Simulation summary

Pd₂FeTi (space group P4/mmm) by r²SCAN with spin–orbit coupling -> MCA constant 0.075 MJ/m³, MAE 0.027 meV per magnetic atom
Zn₂OsSc₃ (space group Cmmm), 189Os Mössbauer spectrum by r2SCAN -> signed quadrupole coupling constant (QCC) of Os -9.58 mm/s, EFG Vzz (Os) -13.4 ×10²¹ V/m², EFG asymmetry parameter η at the Os site 0.87